First-principles data

PBEsol ΔSCF on HSE06 geometries gives a Si atom (bonded to 1 Cl at 2.07 Å and 3 Si at 2.30 to 2.37 Å; bonded to the added Cl; 0.9 Å into the Si from the interface) at a Si dangling bond (backed by three Si, a centre of the Pb family) with added Cl (charge 0; 0.2 Å into the Si from the interface) in a stack of (001)Si/SiO₂ structure (model no. 3) (remark: atoms' shifts narrowly missed their lab check; one small model of the interface; the frozen core made Si's shifts 12% too large in test molecules) a Si 2p binding energy shift with respect to the average in the interior of defect-free silicon of 0.61 eV, a Si 2p initial-state shift with respect to the average binding energy in the interior of the silicon without the defect of 0.34 eV and a contribution of final-state effects to ΔEB(Si 2p), measured from the mean EB inside the Si without the defect of 0.27 eV.
r2SCAN gives a Zn atom (bonded to 4 O; 3.78 Å from the defect) at interstitial H (charge +1; as a hydroxyl; nearest metals Zn at 2.5 Å, In at 2.7 Å, Ga at 2.8 Å, Ga at 3.0 Å and In at 3.1 Å) in amorphous In-Ga-Zn-O (In:Ga:Zn = 3:1:2) (remark: such values missed their lab check; a learned potential made the glass; the structure isn't a minimum in HSE06; the sign means little, as η is near 1) a C_Q(⁶⁷Zn) of -18.2 MHz and an asymmetry ηQ of the quadrupole coupling tensor of 0.91.
r²SCAN with HSE06 band edges predicts that a Si-on-F substitution (Si(F)) in rhombohedral YOF in R-3m (under the most favourable growth conditions for the dopant, Δμ_Si = -0.03 eV and Δμ_F = -5.55 eV relative to the elemental phases) (remark: not checked against measurements) has a formation energy E_f of the defect with charge +2 for a Fermi level at the top of the valence band of -1.90 eV, a formation energy E_f of the defect with charge 0 for a Fermi level at the top of the valence band of 6.46 eV, a formation energy E_f of the defect with charge -1 for a Fermi level at the top of the valence band of 11.52 eV, a formation energy E_f of the defect with charge -2 for a Fermi level at the top of the valence band of 16.89 eV and a formation energy E_f of the defect with charge -3 for a Fermi level at the top of the valence band of 22.46 eV.
r²SCAN+rVV10//rev-vdW-DF2 gives the reaction Al(CH3)2F* → Al(CH3)2* + F* on Ru(0001) (remark: the same calculation in rev-vdW-DF2 missed its lab check; only an estimate, as no saddle converged; a reactant or product has no intact minimum) an apparent activation barrier, referenced to the gas-phase reactant of -1.10 eV.
r²SCAN+rVV10 on rescaled PBEsol geometries gives the step edge parallel to [011] between (100) terraces of TiN in Fm-3m (unreconstructed single-layer step, vicinal (5 -1 1) surface, terrace width 7.4 Å, most stable edge termination in PBEsol at mid-range chemical potentials, lowest-coordinated atom 3-fold N, excess of 0.5 N atoms per period relative to bulk plus terraces) (remark: this method missed its lab check) a step formation energy per period at chemical potentials midway between the elemental limits of 887 meV, a ledge energy per unit length at the centre of the chemical potential window set by the pure elements of 296.3 meV/Å, a step energy per repeat unit under Ti-rich conditions (Δμ_Ti = 0 relative to elemental Ti) of 1910 meV and a step energy per repeat unit under N-rich conditions (Δμ_N = 0 relative to elemental N) of -136 meV.
r²SCAN+rVV10 predicts that m-HfO₂ (P21/c) with 25 cat.% Zr filling consecutive cation layers one by one along the polar phase's a axis (σ = 0, Hf₂₄Zr₈O₆₄ supercell) has an average dynamical charge of Zr, Born (transverse) of 5.25 e, an average dynamical charge of Hf, Born (transverse) of 5.16 e and an average dynamical charge of O, Born (transverse) of -2.59 e.
r2SCAN gives an O atom (bonded to 4 Zn; 2.81 Å from the defect) at interstitial H (charge +1; as a hydroxyl; nearest metals Zn at 2.5 Å, Zn at 2.5 Å, Zn at 2.5 Å, Zn at 2.9 Å and Ga at 2.9 Å) in non-crystalline Ga-Zn oxide of metal composition Ga:Zn = 1:2 (remark: such values missed their lab check; a learned potential made the glass; the sign means little, as η is near 1) a ¹⁷O quadrupole coupling constant (C_Q) of -2.17 MHz and an asymmetry ηQ of the quadrupole coupling tensor of 0.93.
transition-state theory on r²SCAN+rVV10 gives bis(cyclopentadienyl)dimethylhafnium adsorbed on a full inhibitor layer of butanethiol (bound by BuSH → C4H9* + S* + ½ H2; 2.7 per nm²), less one molecule per cell, on bare W(110) (1.48 nm² cell, gas at 10 Pa) (remark: not checked against measurements; with estimated vibrations) a log10 of the equilibrium site occupancy (fraction of sites) by the intact molecule at 250 °C, neglecting reactions of -3.3.